At the r²SCAN+rVV10 level, the etch step (*Si)(*SiF)2SiF + NH3(g) → (*Si)(*SiF)2Si(NH2) + HF(g) (NH3 replacing F) on slab of Si(110) whose top-layer atoms are each capped with one F (1.25 nm² surface cell) (remark: this method missed its lab check on barriers) shows an activation energy E_a with respect to the adsorbed reactant state of 1.00 eV, an energy of the transition state with respect to the infinitely separated reactants of 0.26 eV, a reverse barrier height (from an intermediate state) of 0.82 eV and an overall activation energy (maximum energy rise from any state to any later state, desorption included) of 1.22 eV.

According to HSE06 on r²SCAN geometries, an O atom (bonded to 4 Zn; 3.27 Å from the defect) at interstitial H (charge +1; as a hydroxyl; nearest metals Zn at 2.5 Å, Ga at 2.5 Å, Zn at 2.5 Å, Zn at 2.6 Å and Zn at 2.7 Å) in a-GaZnO (Ga:Zn = 1:5) (remark: such values missed their lab check; a learned potential made the glass) has a ¹⁷O quadrupole coupling C_Q (eQV_zz/h) of 1.55 MHz.

At the r²SCAN+rVV10//rev-vdW-DF2 level, the surface reaction TiCl4* + SiI3* → TiCl3* + SiClI3* on the Si-terminated C49-TiSi2(021) surface (axes a < c < b) (remark: the same calculation in rev-vdW-DF2 missed its lab check; the surface itself rearranges; an adsorbate has partly split; close to its periodic image, so may depend on the cell's size; DFT didn't follow the whole path) shows a ΔE‡ from the separately adsorbed reactants of 0.35 eV.

At the r²SCAN on HSE06 geometries level, Y on Zr's site in ZrSiO4 in I41/amd (charge 0, spin 1/2, about C1 symmetry) (remark: the defect's images may have set the spin's place) shows a total net spin on oxygen atoms of 1.04 electrons, a total net spin on silicon atoms of -0.01 electrons, a total net spin on yttrium atoms of 0.00 electrons and a total net spin on zirconium atoms of -0.02 electrons.

At the HSE level, Be on Al's site next to a vacancy of As in zinc-blende AlAs in F-43m (in its lowest form at each charge) (remark: not checked against measurements) shows a lowest eigenvalue of the elastic dipole tensor in charge state +2, with the Fermi level at the VBM (positive for lattice expansion) of 3.0 eV, a P_2 (principal elastic dipole components ordered P_1 ≤ P_2 ≤ P_3, positive = expansive), q = +2, E_F = E_VBM of 3.0 eV and a P_max(q = +2, E_F = E_VBM), largest eigenvalue of the elastic dipole tensor (positive = expansion) of 4.2 eV.

At the ωB97M-V/SMD//B3LYP-D4 level, the aqueous cleavage of the Si-O bond of SiH(SiH3)2-OH (a cluster model of silicon) by water (helped by H3PO4) (1 M etchant, 3 more waters treated explicitly, associative channel) (remark: this method missed its lab check) shows an in vacuo electronic energy contribution to the free energy of activation at 25 °C of 24.5 kJ mol⁻¹, a solvation part of ΔG_act (continuum model, T = 25 °C) of -15.5 kJ mol⁻¹, a ΔZPE‡ at 25 °C of 0.8 kJ mol⁻¹, a thermal enthalpy term in the activation free energy at 25 °C of 2.1 kJ mol⁻¹ and a −TΔS contribution to ΔG‡ at 25 °C of 48.7 kJ mol⁻¹.

At the r²SCAN+rVV10//rev-vdW-DF2 level, Pt(CH3)2(cod) adsorbed on Pt(111) (cod: 1,5-cyclooctadiene) (remark: the same calculation in rev-vdW-DF2 missed its lab check) shows an adsorption energy (negative values indicate binding) of -2.68 eV and a formation energy w.r.t. Pt(s) + CH4(g) + H2(g) of 8.36 eV.

According to r²SCAN, lithium impurity atoms dissolved in W2C in P-31m, trigonal (Δμ_i ≤ 0 and vacancy E_f ≥ 0 as the only bounds on the rich limits, no limits from other compounds) (remark: this method missed its lab check) has an activation energy for W-vacancy-mediated diffusion at equilibrium under W-rich conditions, referenced to the most stable site of 4.44 eV and an activation energy for W-vacancy-mediated diffusion at equilibrium under C-rich conditions, referenced to the most stable site of 4.40 eV.